DFT results

| Formula | Symmetry | System | Method | Result |
|---|---|---|---|---|
| tetragonal Li1 P1 S4 Zn1 | I-4, tetragonal | (001) in-plane biaxial strain of -4.5% | PBEsol | lowest zone-center optical phonon frequency (negative if imaginary) 83.38 cm-1; average high-frequency dielectric constant 5.191; n_avg (long-wavelength limit, mean over directions) 2.278; Δn (n_e − n_o) 0.068 |
| orthorhombic Ag1 Mo1 | Cmmm, orthorhombic | - | MACE-MPA-0 (machine-learned potential) | lowest zone-center optical phonon frequency (negative if imaginary) 81.35 cm-1 |
| GeC2O6 | C2 | - | MACE-MPA-0+D3(BJ) (machine-learned potential) | lowest zone-center optical phonon frequency (negative if imaginary) 159.7 cm-1 |
| orthorhombic In2 S2 Se2 Zn1 | Cmm2, orthorhombic | - | LDA | lowest zone-center optical phonon frequency (negative if imaginary) 58.13 cm-1 |